DFT results

* benzene adsorbed on α-cristobalite SiO2(101) with 4.9 single silanols per nm², coverage 0.61 per nm², intact: HSE06-D3//r2SCAN+rVV10 (remark: the same calculation in r2SCAN+rVV10 missed its lab check) adsorption energy E_ads (negative = exothermic) -0.60 eV